Calculated properties

r2SCAN with HSE06 band edges predicts that Ga-site Ba in cubic ordered Ga$_{0.75}$Al$_{0.25}$P in No. 215 (alloy with an ordered atomic arrangement) (remark: this method missed its lab check) has a transition level above valence band (+1/0) of 0.35 eV, a transition level below conduction band (+1/0) of 1.94 eV, a transition level above valence band (0/-1) of 1.09 eV and a transition level below conduction band (0/-1) of 1.20 eV.
HSE06-D3(BJ)//r2SCAN+rVV10 predicts that the reaction O-GaEt2* + N2H4 → O-GaEt(NHNH2)* + C2H6 (co-reactant's ligand exchange; following O-H* + GaEt3 → O-GaEt2* + C2H6; the grafted Ga is bonded to one O and one OH of the surface) on α-cristobalite SiO$_2$(101) with a single-silanol density of 4.9 nm⁻² (A$_{cell}$ = 1.63 nm²) (remark: not checked against measurements) has a reaction energy (from the separated reactants to the separated products) of -0.55 eV, a reaction energy (from the separated reactants to the separated products, at the best site found) of -0.74 eV, a reaction energy (from the separated reactants to the adsorbed products, before desorption) of -0.85 eV and a desorption energy of the gaseous product of 0.30 eV.
r2SCAN+rVV10//rev-vdW-DF2 gives the reaction (Cp)* → cyclo[CCHCHCHCH]* + H* on Si-terminated PtSi(011) (axes b < a < c) precovered with 15.8 Si per nm² (slab cell with a surface area of 1.58 nm²) (remark: the same calculation in rev-vdW-DF2 missed its lab check on clean surfaces' barriers; the surface itself rearranges; the layer rearranges into a higher form than its reference, and a lower one may exist; an adsorbed state may be short-lived; the search may have missed a lower arrangement of the layer) an activation barrier from the adsorbed reactant of 1.47 eV.
r2SCAN gives a Ga atom (bonded to 4 O; 3.32 Å from the defect) at an O vacancy holding one H (charge +1; as H on metal; the missing O was bonded to 3 Ga; nearest metals Ga at 1.8 Å, Ga at 2.1 Å, Ga at 2.4 Å, Ga at 3.2 Å and Ga at 3.5 Å) in Ga$_2$O$_3$ in the amorphous phase (remark: such values missed their lab check; a learned potential made the glass) a quadrupole coupling C_Q of ⁷¹Ga of -7.7 MHz and a field-gradient asymmetry η of 0.62.
HSE06-D3(BJ)//r2SCAN+rVV10 with a ωB97M-V cluster correction gives the etch step (*Ge)GeF3 + HF(g) + HF(g) → *GeH + GeF4(g) + HF(g) (HF breaking the last Ge-Ge back bond, with a second HF as the proton's relay; once the site has reacted with 2 HF) on hydrogen-terminated germanium (111) with one Ge-H bond per top-layer atom (A$_{cell}$ = 1.25 nm²) (remark: r2SCAN+rVV10 missed its lab check on barriers; other bonds change too) an activation barrier (from the adsorbed state) of 2.48 eV and a transition-state energy (relative to the separated reactants) of 1.67 eV.
r2SCAN+rVV10 predicts that a shorted capacitor of wurtzite ZnO (0001) between NiAl(110) electrodes (8 cation planes thick, CsCl-type NiAl strained to fit the film, abrupt single-domain model, planes counted from the interface that the polarization points away from) (remark: not checked against measurements) has an out-of-plane polar cation-anion offset in cation plane 1 of 0.67 Å, an out-of-plane polar cation-anion offset in cation plane 2 of 0.66 Å, an out-of-plane polar cation-anion offset in cation plane 3 of 0.65 Å, an out-of-plane polar cation-anion offset in cation plane 4 of 0.65 Å, an out-of-plane polar cation-anion offset in cation plane 5 of 0.65 Å and an out-of-plane polar cation-anion offset in cation plane 6 of 0.65 Å.
ωB97M-V//ωB97X-D3(BJ) gives GeCl$_3$(NiPr$_2$)⁺ → GeCl$_3$ + NiPr$_2$⁺ (rearranged), gas phase (remark: not checked against measurements; the ion is at best metastable) a dissociation energy at 0 K of -0.48 eV.
r2SCAN+rVV10 predicts that the etch step *Al + *NH2 + HBr(g) → *Al-Br + NH3(g) (HBr turning NH2 into NH3; once the site has reacted with 1 HBr) on AlN(10$\bar{1}$0) with each topmost Al capped by one OH and each topmost N by one H (A$_{cell}$ = 0.93 nm²) (remark: not checked against measurements; the surface is metastable, as it has a lower form) has a reaction energy (from the separated reactants to the separated products) of 0.35 eV.
HISS predicts that V_O + S near the interface of a-ZrO$_2$ on a-Al$_2$O$_3$ (d$_{int}$ = 0.1 Å (in a-Al$_2$O$_3$, from interface #1)) (remark: one site in one model; a metastable level in HSE06; the defect moves or rebonds away from this site; includes a wider rearrangement of the stack; an unsure charge correction; the same calculation in HSE06 missed its lab check) has a transition level above valence band of amorphous ZrO2 (+5/+4) of 1.78 eV.
r2SCAN gives N-for-O substitution with extra H near the interface of a-SiO$_2$ capping a-InGaZnO$_4$ (model 2) (d$_{int}$ = 1.5 Å (in a-InGaZnO$_4$, from interface #1)) (remark: one site in one model; includes a wider rearrangement of the stack; a lower state of another sort isn't counted; an unsure charge correction; the passivant doesn't stay bonded at the defect; a nearby site is lower; its depth differs with its charge; not checked against measurements) a binding energy (positive if bound) relative to interstitial H 5.0 Å into the amorphous InGaZnO4 (Fermi level at the VBM of amorphous InGaZnO4) of -0.18 eV.
r2SCAN+rVV10 gives an unsupported 6-cation-layer (100) slab cleaved from ferroelectric o-ZrO$_2$ (Pca21) (polar axis [001], bare (1×2) slab, 1 Zn on Zr sites and 1 oxygen vacancy per 51 Å², dopants in the 2nd cation layer) (remark: this method missed its lab check; the doped film is only metastable with the dopants in the middle; includes a rearrangement of a face with the dopants in the middle) a segregation energy from the film's middle (negative if favorable) of -0.668 eV per Zn.
r2SCAN+rVV10 on rescaled rev-vdW-DF2 geometries predicts that one substitutional Ta in the first layer of Ni(100) in its ferromagnetic state (remark: the same calculation in rev-vdW-DF2 missed its lab check on pure metals) has a substitution energy (Ta taken from solid Ta, Ni returned to ferromagnetic solid Ni) of -0.43 eV and a segregation energy (from the like site 5.2 Å deep, negative if this site is favored) of 0.15 eV.